Simulation summary

With LC-ωPBE-D3(BJ)/SMD//B3LYP-D4, we obtain for the aqueous-phase Ge–Ge cleavage reaction of GeH₂(GeH₃)-GeH₃ (a cluster model for Ge) with HF (6 extra explicit H2O, [etchant] = 1 M, direct, adduct-free alternative to the lowest pathway found) (remark: this method missed its lab check; rough, as a constrained structure stands in for a saddle; ωB97M-V's barriers for Ge and SiGe are far above those from measured etch rates) a Gibbs energy barrier at 25 °C (largest rise from the reactants or any minimum reached first) of 177.9 kJ/mol.
With ωB97M-V/C-PCM//B3LYP-D4, we obtain for the aqueous cleavage of the Sn-O bond of Sn(OH)₃-OIn(OH)₂(H₂O) (a cluster model of an oxide of In, Ga, Zn or Sn, such as IGZO or ITO) by HF (3 extra explicit H2O, [etchant] = 1 M, incoming ligand coordinates to the metal first) (remark: this method missed its lab check; the metal has fewer neighbors than in many solids, so may react far more easily than its film; the metal may hold too few waters; ωB97M-V's barriers on metals are below measured ones; forms with a further bridge, which can be much lower, were left out) a Gibbs energy barrier at 25 °C (largest rise from the reactants or any minimum reached first) of 44.7 kJ/mol and a log10 of the Eyring rate per bond in s⁻¹ (25 °C, 1 mol/L of etchant) of 5.0.
With PBE0-D3(BJ)/SMD//B3LYP-D4, we obtain for the aqueous cleavage of the Si-Si bond of SiH(OSiH3)(SiH3)-SiH3 (a cluster model of silicon's native oxide) by HF2⁻ (3 further explicit waters, etchant at 1 mol/L, associative path) (remark: this method missed its lab check) a Gibbs energy barrier at 25 °C (largest rise from the reactants or any minimum reached first) of 80.2 kJ/mol and a log10 of the Eyring rate per bond in s⁻¹ (25 °C, 1 mol/L of etchant) of -1.3.
With LC-ωPBE-D3(BJ)/SMD//B3LYP-D4, we obtain for wet-chemical oxidation of the Si-H bond in SiH₂(OH)-H with aqueous PAA (peracetic acid) (3 additional explicit water molecules, 1 M etchant, stepwise oxidation) (remark: this method missed its lab check) a Gibbs energy barrier at 25 °C (largest rise from the reactants or any minimum reached first) of 114.8 kJ/mol and a log10 of the Eyring rate per bond in s⁻¹ (25 °C, 1 mol/L of etchant) of -7.3.
With LC-ωPBE-D3(BJ)/SMD//B3LYP-D4, we obtain for aqueous-phase Si-N cleavage by HF + H₃PO₄ in Si(NH₂)F₂-N(SiH₃)₂ (SiN cluster model) (3 additional explicit water molecules, 1 M preassociated etchant, associative pathway) (remark: this method missed its lab check; another of the molecules may react from a side branch more easily; rough, as its top isn't a saddle; ωB97M-V's Si-N barriers are far below those from measured etch rates) a Gibbs energy barrier at 25 °C (largest rise from the reactants or any minimum reached first) of 29.0 kJ/mol and a log10 of the Eyring rate per bond in s⁻¹ (25 °C, 1 mol/L of preassociated etchant) of 7.7.
Calculations on the aqueous cleavage of the Si-H bond of SiH(GeH3)(OH)-H (a cluster model of SiGe) by HF2⁻ (3 further explicit waters, etchant at 1 mol/L, associative path) with PBE0-D3(BJ)/SMD//B3LYP-D4 (remark: this method missed its lab check) yield a Gibbs energy barrier at 25 °C (largest rise from the reactants or any minimum reached first) of 59.0 kJ/mol and a log10 of the Eyring rate per bond in s⁻¹ (25 °C, 1 mol/L of etchant) of 2.5.
Calculations on the gallium silicate model compound SiF₃-OGa(OH)₂(H₂O) undergoing Si–O rupture through acidic hydrolysis with H₃O⁺ in aqueous medium (explicit solvation by 3 further H2O, 1 mol dm⁻³ etchant, by an associative mechanism) with ωB97M-V/C-PCM//B3LYP-D4 (remark: this method missed its lab check; the metal has fewer neighbors than in many solids, so may react far more easily than its film; the metal may hold too few waters; forms with a further bridge, which can be much lower, were left out) yield a Gibbs energy barrier at 25 °C (largest rise from the reactants or any minimum reached first) of 36.1 kJ/mol and a log10 of the Eyring rate per bond in s⁻¹ (25 °C, 1 mol/L of etchant) of 6.5.
Calculations on the aqueous cleavage of the Si-O bond of Si(OH)3-OCH3 (a cluster model of deposited SiO2) by H3PO4 (3 further explicit waters, etchant at 1 mol/L, associative path) with ωB97M-V/C-PCM//B3LYP-D4 (remark: this method missed its lab check) yield a Gibbs energy barrier at 25 °C (largest rise from the reactants or any minimum reached first) of 63.4 kJ/mol and a log10 of the Eyring rate per bond in s⁻¹ (25 °C, 1 mol/L of etchant) of 1.7.
With ωB97M-V/C-PCM//B3LYP-D4, we obtain for H₃O⁺-assisted hydrolysis of Ge(OH)–OGeOH (a cluster mimicking GeO) at the Ge–O bond in water (3 additional explicit waters, etchant concentration 1 mol/L, associative mechanism, alternative to the lowest-energy path located) (remark: this method missed its lab check) a Gibbs energy barrier at 25 °C (largest rise from the reactants or any minimum reached first) of 33.5 kJ/mol.
With ωB97M-V/SMD//B3LYP-D4, we obtain for the aqueous cleavage of the Si-N bond of Si(OPO(OH)2)(OH)2-NHSiH3 (a cluster model of nitride in phosphoric acid) by HO2⁻ (keeping its O-O bond) (3 additional explicit waters, etchant concentration 1 mol/L, associative mechanism, alternative to the lowest-energy path located) (remark: this method missed its lab check; ωB97M-V's Si-N barriers are far below those from measured etch rates) a Gibbs energy barrier at 25 °C (largest rise from the reactants or any minimum reached first) of 66.7 kJ/mol.
With r²SCAN-D4/SMD//B3LYP-D4, we obtain for H₃O⁺-assisted hydrolysis of Si(OH)₃–OSiH₃ (a cluster mimicking SiO₂) at the Si–O bond in water (6 additional explicit waters, etchant concentration 1 mol/L, associative mechanism, alternative to the lowest-energy path located) (remark: this method missed its lab check; probably too high, as the hydronium must stay beside the bond) a Gibbs energy barrier at 25 °C (largest rise from the reactants or any minimum reached first) of 68.8 kJ/mol.
With LC-ωPBE-D3(BJ)/SMD//B3LYP-D4, we obtain for the reaction of H₂O₂ with Ti(OH)F₂–OTi(OH)₃ (model compound for TiO₂) in water that cleaves the Ti–O linkage but not the reagent's O–O bond (3 extra explicit H2O, [etchant] = 1 M, incoming ligand coordinates to the metal first) (remark: this method missed its lab check; the metal has fewer neighbors than in many solids, so may react far more easily than its film; the metal may hold too few waters; ωB97M-V's barriers on metals are below measured ones; forms with a further bridge, which can be much lower, were left out) a Gibbs energy barrier at 25 °C (largest rise from the reactants or any minimum reached first) of 37.2 kJ/mol and a log10 of the Eyring rate per bond in s⁻¹ (25 °C, 1 mol/L of etchant) of 6.3.
With r²SCAN-D4/SMD//B3LYP-D4, we obtain for hydrolysis of the Si–N bond in the SiCN cluster model Si(CH₃)₂(NH₂)-NHSiH₃ by H2O in aqueous solution (associative route in pure H₂O, 3 explicit waters in addition to the reactants) (remark: this method missed its lab check; rough, as its top isn't a saddle; ωB97M-V's Si-N barriers are far below those from measured etch rates) a Gibbs energy barrier at 25 °C (largest rise from the reactants or any minimum reached first) of 73.9 kJ/mol and a log10 of the Eyring rate per bond in s⁻¹ (25 °C, in pure water) of -0.2.
Calculations on the aqueous cleavage of the Si-O bond of SiF-O at a corner of the prism Si6O9, on the edge between its two triangles, whose other corners bear H (a cluster model of SiO2) by water (associative route in pure H₂O, 3 explicit waters in addition to the reactants) with PBE0-D3(BJ)/SMD//B3LYP-D4 (remark: this method missed its lab check) yield a Gibbs energy barrier at 25 °C (largest rise from the reactants or any minimum reached first) of 62.5 kJ/mol and a log10 of the Eyring rate per bond in s⁻¹ (25 °C, in pure water) of 1.8.
With r²SCAN-D4/SMD//B3LYP-D4, we obtain for the aqueous cleavage of the Ge-Ge bond of Ge(OH)F2-GeH3 (a cluster model of germanium) by HF2⁻ (3 further explicit waters, etchant at 1 mol/L, an alternative to the lowest path found, associative path) (remark: this method missed its lab check; rough, as a constrained structure stands in for a saddle; ωB97M-V's barriers for Ge and SiGe are far above those from measured etch rates) a Gibbs energy barrier at 25 °C (largest rise from the reactants or any minimum reached first) of 121.8 kJ/mol.
With ωB97M-V/C-PCM//B3LYP-D4, we obtain for the oxidation of the Ga–As bond in the GaAs cluster model Ga(OH)₂(H₂O)-AsH₂ by Br₂ in aqueous solution (3 additional explicit water molecules, 1 M etchant, stepwise oxidation) (remark: this method missed its lab check; rough, as its top isn't a saddle; the metal has fewer neighbors than in many solids, so may react far more easily than its film; the metal may hold too few waters; ωB97M-V's barriers on metals are below measured ones) a Gibbs energy barrier at 25 °C (largest rise from the reactants or any minimum reached first) of 10.6 kJ/mol and a log10 of the Eyring rate per bond in s⁻¹ (25 °C, 1 mol/L of etchant) of 10.9.
Calculations on the oxidation of the Si-H bond of SiF₃-H by H₂O₂ in aqueous NH₃ (microsolvated with 3 more H2O, 1 mol/L etchant, pre-formed etchant complex, alternative route, oxidation in several steps) with LC-ωPBE-D3(BJ)/SMD//B3LYP-D4 (remark: this method missed its lab check; rough, as a constrained structure stands in for a saddle) yield a Gibbs energy barrier at 25 °C (largest rise from the reactants or any minimum reached first) of 111.2 kJ/mol.
With DLPNO-CCSD(T)/CBS//B3LYP-D4 plus ωB97M-V/SMD solvation, we obtain for Si-H bond cleavage in SiH₃-H by HF in the presence of H₃O⁺ in water (explicit solvation by 3 extra waters, 1 molar etchant in preassociated form, direct channel, not via an adduct) (remark: this method missed its lab check) a Gibbs energy barrier at 25 °C (largest rise from the reactants or any minimum reached first) of 104.5 kJ/mol and a log10 of the Eyring rate per bond in s⁻¹ (25 °C, 1 mol/L of preassociated etchant) of -5.5.
With ωB97M-V/C-PCM//B3LYP-D4, we obtain for Si(OH)₃-Si(OH)₃ + H2O in water, Si-Si bond cleavage (cluster model of silicon) (neat H₂O, 3 added explicit H₂O, associative route other than the lowest-lying one located) (remark: this method missed its lab check) a Gibbs energy barrier at 25 °C (largest rise from the reactants or any minimum reached first) of 120.5 kJ/mol.
With LC-ωPBE-D3(BJ)/SMD//B3LYP-D4, we obtain for the aqueous cleavage of the Si-O bond of SiF3-OSi(OH)3 (a cluster model of SiO2) by acid hydrolysis with H3O⁺ (1 further explicit water, etchant at 1 mol/L, associative path) (remark: this method missed its lab check; a lower path may exist; with so few waters the barrier may be far off) a Gibbs energy barrier at 25 °C (largest rise from the reactants or any minimum reached first) of 103.6 kJ/mol and a log10 of the Eyring rate per bond in s⁻¹ (25 °C, 1 mol/L of etchant) of -5.4.
With LC-ωPBE-D3(BJ)/SMD//B3LYP-D4, we obtain for the aqueous cleavage of the Si-H bond of SiH(CH3)2-H (a cluster model of hydrogen-rich SiC or SiCO) by HF (3 additional explicit water molecules, 1 M etchant, direct pathway without adduct formation) (remark: this method missed its lab check) a Gibbs energy barrier at 25 °C (largest rise from the reactants or any minimum reached first) of 108.2 kJ/mol and a log10 of the Eyring rate per bond in s⁻¹ (25 °C, 1 mol/L of etchant) of -6.2.
Calculations on wet-chemical Ge-Si bond oxidation in SiGe (Ge(SiH₃)₃-SiH₃ cluster) by aqueous H₂O₂ containing NH₃ (3 more explicit waters, c(etchant) = 1 mol/L, etchant preassembled, oxidation in multiple steps) with LC-ωPBE-D3(BJ)/SMD//B3LYP-D4 (remark: this method missed its lab check; ωB97M-V's barriers for Ge and SiGe are far above those from measured etch rates) yield a Gibbs energy barrier at 25 °C (largest rise from the reactants or any minimum reached first) of 103.0 kJ/mol and a log10 of the Eyring rate per bond in s⁻¹ (25 °C, 1 mol/L of preassociated etchant) of -5.3.
With r²SCAN-D4/SMD//B3LYP-D4, we obtain for Si-O bond breaking by H₃PO₄(aq) plus H₃O⁺(aq) in SiO₂ modeled as a Si(OSiH₃)(OH)₂-OH cluster (associative alternative to the most favorable pathway found, 1 M etchant as a preformed complex, 3 added explicit waters) (remark: this method missed its lab check) a Gibbs energy barrier at 25 °C (largest rise from the reactants or any minimum reached first) of 65.6 kJ/mol.
Calculations on the aqueous oxidation of the Si-P bond of SiH2(OH)-PH2 (a cluster model of phosphorus-doped silicon) by H2O2 with F⁻ (microsolvated with 3 more H2O, 1 mol/L etchant, pre-formed etchant complex, alternative route, oxidation in several steps) with LC-ωPBE-D3(BJ)/SMD//B3LYP-D4 (remark: this method missed its lab check) yield a Gibbs energy barrier at 25 °C (largest rise from the reactants or any minimum reached first) of 115.5 kJ/mol.
Calculations on HF etching of the B–N bond of B(NH₂)₂–NHB(NH₂)₂ in water, a cluster representation of boron nitride (explicit solvation by 3 further H2O, 1 mol dm⁻³ etchant, by an associative mechanism) with ωB97M-V/SMD//B3LYP-D4 (remark: this method missed its lab check; probably overstates the barrier, as another protonated group would leave first) yield a Gibbs energy barrier at 25 °C (largest rise from the reactants or any minimum reached first) of 41.1 kJ/mol and a log10 of the Eyring rate per bond in s⁻¹ (25 °C, 1 mol/L of etchant) of 5.6.
With LC-ωPBE-D3(BJ)/SMD//B3LYP-D4, we obtain for Si nitride Si-N scission by HF (SiF₃-N(SiH₃)₂ cluster, aqueous phase) (no added explicit waters, c(etchant) = 1 mol dm⁻³, via an associative pathway) (remark: this method missed its lab check; ωB97M-V's Si-N barriers are far below those from measured etch rates) a Gibbs energy barrier at 25 °C (largest rise from the reactants or any minimum reached first) of 94.1 kJ/mol and a log10 of the Eyring rate per bond in s⁻¹ (25 °C, 1 mol/L of etchant) of -3.7.
Calculations on the aqueous cleavage of the Si-O bond of Si(OH)2F-OSiH3 (a cluster model of SiO2) by HF (2 further explicit waters, etchant at 1 mol/L, associative path) with ωB97M-V/SMD//B3LYP-D4 (remark: this method missed its lab check) yield a Gibbs energy barrier at 25 °C (largest rise from the reactants or any minimum reached first) of 46.2 kJ/mol, a log10 of the Eyring rate per bond in s⁻¹ (25 °C, 1 mol/L of etchant) of 4.7 and a log10 of the second-order Eyring rate constant per bond in L mol⁻¹ s⁻¹ (25 °C, dilute limit) of 4.7.
With ωB97M-V/SMD//B3LYP-D4, we obtain for acid hydrolysis of the Si–C bond in the low-k organosilicate cluster model Si(OH)₃-CH₃ by aqueous H₃O⁺ (explicit solvation by 4 extra waters, 1 molar etchant, dissociative channel) (remark: this method missed its lab check; a structure keeps a stray imaginary mode; probably too high, as the hydronium must stay beside the bond) a Gibbs energy barrier at 25 °C (largest rise from the reactants or any minimum reached first) of 167.6 kJ/mol, a log10 of the Eyring rate per bond in s⁻¹ (25 °C, 1 mol/L of etchant) of -16.6 and a log10 of the second-order Eyring rate constant per bond in L mol⁻¹ s⁻¹ (25 °C, dilute limit) of -16.6.
Calculations on the breaking of the Hf-O bond in a cluster model of HfO₂, Hf(OH)F₂-OHf(OH)₃, on reaction with HF in the aqueous phase (3 extra explicit H2O, [etchant] = 1 M, incoming ligand coordinates to the metal first) with ωB97M-V/C-PCM//B3LYP-D4 (remark: this method missed its lab check; the metal has fewer neighbors than in many solids, so may react far more easily than its film; the metal may hold too few waters; ωB97M-V's barriers on metals are below measured ones; forms with a further bridge, which can be much lower, were left out) yield a Gibbs energy barrier at 25 °C (largest rise from the reactants or any minimum reached first) of 73.9 kJ/mol and a log10 of the Eyring rate per bond in s⁻¹ (25 °C, 1 mol/L of etchant) of -0.1.
With ωB97M-V/C-PCM//B3LYP-D4, we obtain for the cleavage of the Si-N bond in SiF₃-NHSiH₃ (a Si3N4 model cluster) by aqueous F⁻ (explicit solvation by 2 further H2O, 1 mol dm⁻³ etchant, by an associative mechanism) (remark: this method missed its lab check; ωB97M-V's Si-N barriers are far below those from measured etch rates) a Gibbs energy barrier at 25 °C (largest rise from the reactants or any minimum reached first) of 49.6 kJ/mol and a log10 of the Eyring rate per bond in s⁻¹ (25 °C, 1 mol/L of etchant) of 4.1.
Calculations on the reaction SiF₃-OZr(OH)₃ + H2O assisted by H₃PO₄ (aqueous Si–O cleavage, Zr silicate cluster model) (3 additional explicit waters, etchant concentration 1 mol/L, associative mechanism, alternative to the lowest-energy path located) with ωB97M-V/C-PCM//B3LYP-D4 (remark: this method missed its lab check; the metal has fewer neighbors than in many solids, so may react far more easily than its film; the metal may hold too few waters; forms with a further bridge, which can be much lower, were left out) yield a Gibbs energy barrier at 25 °C (largest rise from the reactants or any minimum reached first) of 47.9 kJ/mol.
Calculations on aqueous HO₂⁻ oxidizing the Si-Si bond of the SiGe model cluster Si(OH)₃-Si(GeH₃)₃ (3 additional explicit water molecules, 1 M etchant, stepwise oxidation) with r²SCAN-D4/SMD//B3LYP-D4 (remark: this method missed its lab check) yield a Gibbs energy barrier at 25 °C (largest rise from the reactants or any minimum reached first) of 44.2 kJ/mol and a log10 of the Eyring rate per bond in s⁻¹ (25 °C, 1 mol/L of etchant) of 5.0.